{"compound": "La3Cu2Zn", "space_group": "No. 123", "method": "r2SCAN", "plasma frequency [eV]": 4.55, "rms Fermi velocity [×10⁵ m/s]": 4.80, "resistivity times mean free path [×10⁻¹⁶ Ω m²]": 13.0, "lowest plasma frequency [eV]": 4.12, "highest plasma frequency [eV]": 4.75, "resistivity times mean free path along best axis [×10⁻¹⁶ Ω m²]": 12.0}
{"compound": "ScZrCo2", "space_group": "No. 225", "method": "r2SCAN", "plasma frequency [eV]": 4.58, "rms Fermi velocity [×10⁵ m/s]": 5.61, "resistivity times mean free path [×10⁻¹⁶ Ω m²]": 13.4, "spin polarisation of current [%]": 60}
{"compound": "Y2CuGe2", "space_group": "No. 12", "method": "r2SCAN", "plasma frequency [eV]": 2.45, "rms Fermi velocity [×10⁵ m/s]": 3.22, "resistivity times mean free path [×10⁻¹⁶ Ω m²]": 30.7, "lowest plasma frequency [eV]": 2.10, "highest plasma frequency [eV]": 2.71, "resistivity times mean free path along best axis [×10⁻¹⁶ Ω m²]": 26.8}
{"compound": "Mg3Co7B2", "space_group": "No. 166", "method": "r2SCAN", "plasma frequency [eV]": 2.50, "rms Fermi velocity [×10⁵ m/s]": 2.97, "resistivity times mean free path [×10⁻¹⁶ Ω m²]": 24.0, "lowest plasma frequency [eV]": 1.14, "highest plasma frequency [eV]": 2.96, "resistivity times mean free path along best axis [×10⁻¹⁶ Ω m²]": 17.2}
{"compound": "Ta2Ru5AlB2", "space_group": "No. 127", "method": "r2SCAN", "plasma frequency [eV]": 3.35, "rms Fermi velocity [×10⁵ m/s]": 3.79, "resistivity times mean free path [×10⁻¹⁶ Ω m²]": 18.3, "lowest plasma frequency [eV]": 1.91, "highest plasma frequency [eV]": 5.14, "resistivity times mean free path along best axis [×10⁻¹⁶ Ω m²]": 8.35}
{"compound": "GdGa6", "space_group": "P4/nbm", "method": "r2SCAN", "plasma frequency [eV]": 4.10, "rms Fermi velocity [×10⁵ m/s]": 9.51, "resistivity times mean free path [×10⁻¹⁶ Ω m²]": 29.5, "lowest plasma frequency [eV]": 2.61, "highest plasma frequency [eV]": 4.67, "resistivity times mean free path along best axis [×10⁻¹⁶ Ω m²]": 23.6}
{"compound": "Cu3HfS4", "space_group": "No. 38", "method": "r2SCAN", "plasma frequency [eV]": 2.54, "rms Fermi velocity [×10⁵ m/s]": 2.97, "resistivity times mean free path [×10⁻¹⁶ Ω m²]": 23.5, "lowest plasma frequency [eV]": 2.33, "highest plasma frequency [eV]": 2.91, "resistivity times mean free path along best axis [×10⁻¹⁶ Ω m²]": 17.9}
{"compound": "Mg8Rh2Pt", "space_group": "No. 12", "method": "r2SCAN", "plasma frequency [eV]": 4.83, "rms Fermi velocity [×10⁵ m/s]": 6.98, "resistivity times mean free path [×10⁻¹⁶ Ω m²]": 15.3, "lowest plasma frequency [eV]": 4.60, "highest plasma frequency [eV]": 4.97, "resistivity times mean free path along best axis [×10⁻¹⁶ Ω m²]": 14.7}